crystal, space group, system, functional, remark, result, measured
crichtonite-type BaMn3Ti18O38, -, -, r2SCAN+U, -, formation energy of a surface O vacancy 4.77 eV, -
Ni3Ga2Ge, P212121, -, r²SCAN, -, shear modulus μ 69 GPa; elastic modulus 181 GPa, -
V3W13SnAs, P4mm, -, r²SCAN, -, D_calc 16.16 g/cc; formation energy ΔE_cp relative to the most competing phases 132 meV/atom; atomization energy per atom 6.86 eV/atom; DOS at E_F 0.53 per eV per atom, -
CaY2HfCON2, P4/nmm, -, r²SCAN, -, shear modulus μ 126 GPa; elastic modulus 301 GPa, -
Mg13NbV6F40(1 1 0), Pmmm, -, r2SCAN+U, -, surface formation energy 0.87 J m⁻², -
Ag7NiAl7SiTe16(1 1 -1), P2, NM calculation, r²SCAN, -, surface formation energy 0.31 J m⁻², -
ScNi4Si, P63/mmc, -, r²SCAN, -, bulk modulus 180 GPa, -
GdNb2O6, P-1, -, r2SCAN+rVV10, -, atomic volume 13.6 Å3/atom, -
CsLa3Hf4Sb2Te2O24, P-3, -, r²SCAN, -, weighted surface energy γ̄ (Wulff shape) 0.59 J m⁻²; area fraction of the dominant facet family in the Wulff shape 67 %; flatness of the Wulff construction 3.77; equilibrium crystal shape (ECS) elongation 1; nanoparticle formation energy (size 5 nm) -2.607 eV/atom, -
In18GeSb6S35(1 0 0), Pm, -, r²SCAN, perhaps lowered by a distortion, surface formation energy 0.25 J m⁻², -
ZrGaGe2(1 3 1), Cmcm, -, r²SCAN, -, work function φ 4.25 eV, -
ordered In0.25Al0.75S, P2/m, -, r2SCAN+rVV10, -, ΔE_f -0.90 eV/atom, -
Li2HoYTe4(3 1 -1), P2/m, -, r²SCAN, -, surface formation energy 0.34 J m⁻², -
Ag2In6Ga2As7Te3(0 1 0), C2, -, r²SCAN, -, surface formation energy 0.34 J m⁻², -
Nb4Co5Sb5, I-4, -, r2SCAN+rVV10, -, net spin moment 0.00 μB/atom, -
K3Co2Se3F, Amm2, -, r2SCAN+rVV10, -, atomic volume 26.9 Å3/atom, -
rutile-type zirconium oxide, -, -, r2SCAN+rVV10, -, ΔE_f -3.73 eV/atom, "ZrO2 (baddeleyite, P21/c): formation enthalpy = -258.2 kcal/mol"
Y5Ni10Al2(0 1 0), Cm, NM calculation, r²SCAN, -, surface formation energy 1.69 J m⁻², -
Ag15Ge2P15N32(1 0 1), I-4, -, r²SCAN, may be polar, surface formation energy 1.25 J m⁻², -
NaAcMg4Zn12N12, R3, -, HSEsol, -, atomic volume 11.6 Å3/atom, -
Rb2MgAuAs, Cmcm, -, HSE, -, "computed smallest direct band-gap energy E_g,dir 0.39 eV; computed E_g^SOC 0.46 eV", -
NaBiTi2O6 (NBT), I4mm, (1 1 4) surface, r²SCAN, -, surface formation energy 0.91 J m⁻², -
Ta2NiPt3, Pmmm, "neutral nickel vacancy, Ni-rich conditions", r²SCAN, -, defect formation energy 1.83 eV, -
Fe7Co, Im-3m, -, r²SCAN, -, largest atomic magnetic moment 2.82 Bohr magnetons; μ_0M_s 2.55 T; modulus of the electron spin polarization P(E_F) 64 %; E(lowest non-FM order) − E(FM) 181 meV per magnetic atom, -